tetragonal MoSi2(110) ∥ Ru(0001) coincidence interface with As on an Si site (most stable site, one solute atom per 1.24 nm², matched at 7:19 surface cells, rotated by 4.2°, Ru strained by 1.6% and 1.3%) was studied in r2SCAN meta-GGA (remark: an idealized interface, with no sites tried inside the Ru), where its nearest Ru neighbor distance of the As solute equals 2.43 Å, its nearest Mo neighbor distance of the As solute equals 2.55 Å, its nearest Si neighbor distance of the As solute equals 2.60 Å, its As solute charge from Bader analysis equals -0.51 e and its As solute Voronoi volume equals 14.0 Å³. An F atom (bonded to N; one of 3 alike) of intact adsorbed NF3 on clean anatase TiO2(101) (coverage 0.86 per nm²) was studied in r²SCAN ΔSCF on r²SCAN+rVV10 geometries (remark: not checked against measurements; at best metastable, as a reacted form is lower; less sure, as electrons probably drifted into a level that the hole pulls down), where its F 1s core-electron binding energy shift (ΔCEBE) relative to F bound to N in an isolated NF3 molecule equals -0.84 eV and its final-state relaxation contribution to the F 1s chemical shift from fluorine bonded to nitrogen in the free NF3 molecule equals -1.56 eV. Within harmonic transition-state theory on r²SCAN+rVV10//rev-vdW-DF2, the reaction Al(N(CH3)2)2(dmap)* → Al(N(CH3)2)(dmap)* + N(CH3)2* on Al/Cu-terminated η2-CuAl(001) (axes b < c < a) (dmap: 1-dimethylamino-2-propoxide) (remark: the same calculation in rev-vdW-DF2 missed its lab check on barriers) is found to have a log10 of the forward rate coefficient in s⁻¹ at 200 °C of -2.8, a log10 of the forward rate coefficient in s⁻¹ at 300 °C of 0.2, a log10 of the forward rate coefficient in s⁻¹ at 400 °C of 2.3, a log10 of the site-normalized backward rate constant in s⁻¹ at unit coverages, 300 °C of 2.5 and a log10 of the probability of reaction per surface impingement from the gas at 300 °C of 0.0. Within HSE06 on r²SCAN geometries, an O atom (bonded to 3 In; 2.59 Å from the defect) at an O vacancy holding one H (charge -1; as H on metal; the missing O was bonded to 2 Ga; nearest metals Ga at 1.4 Å, Ga at 1.7 Å, Ga at 2.6 Å, In at 2.9 Å and In at 3.5 Å) in amorphous indium gallium oxide with an atomic In:Ga ratio of 1:2 (remark: such values missed their lab check; a learned potential made the glass; metals trap two of the electrons, and in HSE06 such forms are almost never as stable as charge +1) is found to have a NQCC C_Q for ¹⁷O of 6.01 MHz. the aqueous [Cu(C10H8N2)(H2O)4]²⁺/[Cu(C10H8N2)(H2O)2]⁺ couple with release of 2 H2O (ligand, in any protonation state: 2,2′-bipyridine) was studied in r²SCAN-D4/SMD//B3LYP-D4 with 12 explicit outer waters (remark: the method's mean absolute error on like measurements is 0.30 V), where its standard reduction potential vs. SHE equals -0.07 V. A Zn atom (bonded to 4 O; 2.38 Å from the defect) at an O vacancy (charge +2; the missing O was bonded to 2 Ga and 2 Zn; nearest metals Ga at 2.2 Å, Zn at 2.4 Å, Zn at 2.5 Å, Ga at 2.6 Å and Ga at 3.2 Å) in amorphous gallium zinc oxide with an atomic Ga:Zn ratio of 1:1 was studied in r2SCAN meta-GGA (remark: not checked against measurements; a learned potential made the glass; without the cell's charged background, about 0.2 eV higher per unit of positive charge; with the core hole its sign may differ), where its initial-state Zn 1s core-level binding energy shift relative to the Zn average in the defect-free film equals 0.56 eV and its Zn 1s binding energy shift in the initial-state approximation, relative to the same atom without the defect equals 0.37 eV. Within RPBE on rescaled rev-vdW-DF2 geometries, H in place of one Rh atom 2.2 Å below the stepped Rh(211) surface (H sits at the side of the vacancy, whose formation is included) (remark: the same calculation in rev-vdW-DF2 missed its lab check on pure metals) is found to have a substitutional formation energy of H on the Rh site relative to ½ H2(g) and bulk Rh of 0.93 eV and an energy change on moving the impurity to this site from an equivalent site 4.5 Å below the surface of -0.81 eV. The reaction O-Cu(acac)* + HCOOH → O-Cu(O2CH)* + Hacac (co-reactant's ligand exchange; following O-H* + Cu(acac)2 → O-Cu(acac)* + Hacac; the grafted Cu is bonded to one O of the surface) on α-cristobalite SiO2(101) terminated by 4.9 non-geminal single silanol groups per nm² (1.63 nm² cell) was studied in RPBE//r²SCAN+rVV10 (remark: not checked against measurements), where its adsorption energy before reaction (negative if bound) equals -0.22 eV, its overall reaction energy, from separated reactants to separated products equals 0.69 eV, its energy change from the separated reactants to the separated products, at the energetically preferred site found equals 0.29 eV, its energy change from separated reactants to products still adsorbed on the surface equals 0.93 eV and its energy required to desorb the gaseous product equals -0.24 eV. An O atom (bonded to 3 In; 3.53 Å from the defect) at an O vacancy holding one H (charge -1; as H on metal; the missing O was bonded to 3 In and 1 Ga; nearest metals Ga at 1.5 Å, In at 2.4 Å, In at 2.4 Å, In at 2.5 Å and Ga at 3.6 Å) in amorphous indium gallium oxide with an atomic In:Ga ratio of 1:1 was studied in LAK on r²SCAN geometries (remark: such values missed their lab check; a learned potential made the glass; it may ionize in a larger cell; metals trap two of the electrons, and in HSE06 such forms are almost never as stable as charge +1), where its NQCC C_Q for ¹⁷O equals 2.91 MHz. the decomposition of chemisorbed or physisorbed CH3C(C)NH2 to surface-bound CH2C(C)NH2 and H on Co/Si-terminated CoSi2(110) was studied in rev-vdW-DF2 (remark: not checked against measurements), where its surface reaction energy ΔE, each adsorbate in its own cell equals 0.34 eV. a Si dangling bond (Si₂Ge back-bonds) near the interface of SiO2 with Si0.5Ge0.5(001) strained to the Si lattice (0.8 Å into the Si0.5Ge0.5 from interface 2, total charge 0, reaction: Si• + NH3 → Si-NH2 + H) was studied in HSE06 hybrid DFT (remark: one path at one site in one model; the bonds that change differ from those named; the released atom ends up bonded, not free; not checked against measurements), where its energy of the reaction-path starting point relative to the neutral dangling bond and NH3 at infinite separation equals -0.20 eV, its saddle-point energy relative to the neutral dangling bond and NH3 at infinite separation equals 1.54 eV and its ΔEFS vs. DB⁰ + NH3(g) equals 0.64 eV. Within r²SCAN molecular dynamics, the recoil ejection of Cl from the surface of initially clean Cu(110) surface with Cl at a coverage of 11.2 × 10¹⁴ cm⁻² (kick along the outward normal to the Cl atom, which has 2 Cl-Cu bonds to the surface and is outermost, 0.72 nm² cell at 0 K) (remark: not checked against measurements) is found to have an estimated outward kinetic energy of the ejected Cl atom after a recoil of 4.817 eV of 0.37 eV and an estimated outward kinetic energy of the ejected Cl atom after a recoil of 5.228 eV of 1.00 eV. an O vacancy capturing one H in amorphous In-Ga-O (In:Ga = 2:1) was studied in HISS (remark: a learned potential made the glass; not checked against measurements; some of its traps are shallow in r2SCAN, and may ionise in a larger cell; leaves out sites that trap nothing; at some sites another trap is over 1 eV lower), where its spread (1σ) of the +1/-1 defect transition level over sites, once any downhill hop has occurred in each charge state equals 0.35 eV. The complex formed by nitrogen incorporated on the sulfur sublattice and niobium incorporated on the tungsten sublattice in 2H-WS2 (2H polytype, at the measured lattice, charge 0, Cs symmetry, local vibrational mode: the highest of 5) was studied in HSE06 hybrid DFT, where its harmonic wavenumber ν̃ equals 646 1/cm. Palladium at an interstitial site in fluorite CaF2 was studied in HSE06 hybrid DFT (remark: a lower state may be missing; a further charge may be stable; this method missed its lab check), where its q_min (lowest stable charge state) equals -2 e. A Zn atom (bonded to 4 O; 3.61 Å from the defect) at an O vacancy holding one H (charge +1; as H on metal; the missing O was bonded to 1 Ga and 3 Zn; nearest metals Zn at 1.6 Å, Ga at 2.3 Å, Zn at 2.5 Å, Ga at 3.0 Å and Zn at 3.2 Å) in amorphous InGaZnO_x (In/Ga/Zn molar ratio 1/3/6) was studied in r2SCAN meta-GGA (remark: not checked against measurements; a learned potential made the glass; without the cell's charged background, about 0.2 eV higher per unit of positive charge; with the core hole its sign may differ), where its initial-state Zn 1s core-level binding energy shift relative to the Zn average in the defect-free film equals 0.13 eV and its Zn 1s binding energy shift in the initial-state approximation, relative to the same atom without the defect equals -0.21 eV. Within HSE06-D3(BJ)//r²SCAN+rVV10, the ligand transfer F* + Hacac → acac* + HF, which hands acac to a top Al atom (originally bonded to 5 F) on α-AlF3(11-20) (1.39 nm² cell) (remark: not checked against measurements) is found to have an adsorption energy before reaction (negative if bound) of -2.27 eV, a reaction energy with products still adsorbed, relative to the separated reactants of -2.31 eV and an energy change of reaction at infinite separation of reactants and products, using the lowest-energy form of the surface found of -1.51 eV. the reaction MoH2Cp2* + O* → MoH2(cyclo[CCHCHCHCH])(Cp)* + OH* on Mo(110) was studied in r²SCAN+rVV10//rev-vdW-DF2 (remark: this method puts whole depositions too far uphill; an adsorbate's ring lies on the surface, and has nearly left its metal), where its surface reaction energy ΔE, each adsorbate in its own cell equals 0.32 eV. Within r²SCAN + one-dimensional multiphonon theory with HSE06 coupling, the complex formed by nitrogen incorporated on the oxygen sublattice and tin incorporated on the indium sublattice in InGaZnO4 (space group P2/m) (with its cations ordered, on the In site with 6 O neighbours at a mean 2.19 Å and the O site with 3 In + 1 Zn neighbours at a mean 2.12 Å, net spin 2 μB at charge +2 and 1 μB at charge +1, in a metastable form at charge +1) (remark: one charge is never the lowest (negative U); the pair isn't bound at some charges; one charge would lose its carrier to a band; from an extrapolated curve; other routes probably dominate; depends on where the coupling is taken; such values missed their lab check badly, and real capture can be far faster) is found to have an electron trapping cross-section at 300 K, direct multiphonon mechanism, trap charge +2 before capture of 8.1e-22 cm². Na on Cd's site next to a vacancy of Te in zinc-blende CdTe (space group F-43m) (charge +1, atom: Te with 3 Cd at 2.79 to 2.81 Å and 1 Na at 2.95 Å, 3.0 Å from the defect) was studied in r²SCAN ΔSCF (remark: such values missed their lab check, which had only other elements), where its Te 3d binding energy shift with respect to the pristine bulk equals -0.13 eV, its initial-state term of ΔEB(Te 3d) (defective minus perfect crystal) equals -0.23 eV and its final-state contribution to the Te 3d core-level shift relative to the perfect crystal equals 0.10 eV. The complex formed by carbon incorporated on the silicon sublattice and a missing nitrogen atom in beta-Si3N4 (on the N site with 3 Si neighbours at a mean 1.73 Å, net spin 0 μB at charge +1 and 1 μB at charge 0) was studied in HSE06 hybrid DFT (remark: other motions may carry the capture; such barriers missed their lab check, and real ones can be far lower), where its Marcus-theory energy barrier to electron capture, initial charge +1 equals 0.67 eV. Gallium incorporated on the tin sublattice in rutile SnO2 (net spin 1 μB at charge 0 and 0 μB at charge -1) was studied in DD-r²SCAN, where its configuration coordinate displacement ΔQ for the 0/-1 transition equals 3.27 amu^½ Å and its largest atomic displacement between the 0 and -1 charge states equals 0.22 Å. N-on-O substitution near the SiO2/polar GaN interfaces (1.3 Å into the amorphous SiO2 from interface 1, the Ga face, (0001), of GaN against SiO2, at a site bonded to 1 Ga + 1 Si, Fermi level at the VBM of GaN, against N2 molecules and O2 molecules) was studied in HSE06 hybrid DFT (remark: one site in one model; not checked against measurements), where its E^f (q = +1) equals 4.08 eV, its E^f (q = 0) equals 5.06 eV and its E^f (q = -1) equals 7.11 eV. Within HISS, a Si dangling bond (backed by two Si and one O) with added O near the interface of HfO2/SiO2 on Si(001) (0.5 Å into the Si from interface 4, the lower (001) face of Si against SiO2) (remark: one site in one model; the site was built around H, so may be tight; a lower structure may be missing; not checked against measurements) is found to have an energy released on binding a free O atom, with the defect in charge state 0 both before and after of 5.18 eV. Within rev-vdW-DF2, one substitutional Mg at a first-layer Si site on Mo/Si-terminated MoSi2(110) in its tetragonal form (remark: this method missed its lab check on pure metals) is found to have a formation energy of substitutional Mg on the Si site (referenced to the elemental solids) of 0.10 eV and an energy change on moving the impurity to this site from an equivalent site 4.5 Å below the surface of -1.35 eV. The complex formed by carbon incorporated on the oxygen sublattice and zirconium incorporated on the hafnium sublattice in ferroelectric orthorhombic HfO2 (charge +1, spin 1/2, on the O site with 4 Hf at a mean 2.18 Å, about C1 symmetry, nucleus: O with 1 C at 1.43 Å, 3 Hf at 2.13 to 2.74 Å and 1 Zr at 2.18 Å, 1.43 Å from the atom with the most spin) was studied in DD-PBE0 on HSE06 geometries (remark: the electron may be partly the host's own), where its isotropic ¹⁷O HFCC equals -11.0 MHz, its ¹⁷O anisotropic hfi parameter (A∥ − a)/2 equals -18.5 MHz, its ¹⁷O nuclear quadrupole coupling e²Qq/h equals -7.86 MHz and its atomic spin population (Voronoi partitioning) equals 0.104 electrons. Os_Ti at the (0001) I2 stacking fault in Ti (space group P63/mmc) was studied in r2SCAN meta-GGA (remark: this method probably overstates the magnetism), where its magnetic moment of Os at the site nearest the fault plane equals 0.00 μB. a V_O–F complex near the m-HfO2(001)/a-SiO2 interface (2.0 Å into the amorphous SiO2 from interface 1) was studied in r2SCAN meta-GGA (remark: one site in one model; a metastable level in HSE06; the passivant doesn't stay bonded at the defect; the same calculation in HSE06 missed its lab check), where its CTL (0/-1) relative to the m-HfO2 VBM equals 3.25 eV. Within r²SCAN + Kubo-Greenwood on PBEsol geometries, randomly placed interstitial F atoms in Al3Sc (space group Pm-3m) (12.0 per 100 lattice sites, atoms at rest, averaged over directions) (remark: not checked against measurements; the interstitials may not be on their most stable site; not fully relaxed) is found to have a ρ0 of 125 micro-ohm cm and a specific residual resistivity of the defects ρ0/c of 10 μΩ cm per % of sites. Within RPBE-D3(0) on r²SCAN+rVV10 geometries, one nitrogen atom on free-standing monolayer hexagonal BN with a 21.8° tilt boundary made of pentagons and heptagons, with B–B bonds (the relaxed defect's two sides differ, and one is called the upper) (remark: r2SCAN+rVV10 missed the one such barrier measured; bonds of the sheet break open; changing places with one of the sheet's atoms may be far easier; partly strain, at r2SCAN+rVV10's lattice constant) is found to have a relative energy ΔE at the permeation TS (vs. free atom) of -1.59 eV, a transition-state energy for crossing the sheet vs. ½ N2 of 3.44 eV and an energy relative to an adatom on the pristine sheet, at the transition state for passing through of -1.17 eV. CoCp2 adsorbed on hydroxylated bixbyite In2O3(111), with 3.4 bridging OH per nm² (coverage 0.56 per nm², intact) was studied in r²SCAN+rVV10 (remark: not checked against measurements; the gap nearly closes, so it's sensitive to the cell and method), where its energy of adsorption, negative when adsorption is favorable equals -1.09 eV. Ge,Ce-codoped polar orthorhombic Hf0.5Zr0.5O2 (Pca2₁) with 6.25% Ge and 6.25% Ce on the cation sites (stress-free, one quasi-random Hf14Zr14Ge2Ce2O64 cell) was studied in GGA-PBEsol (remark: not checked against measurements; uncertain, as one strain is very soft), where its Hill-averaged bulk modulus equals 190 GPa and its G_VRH equals 87 GPa.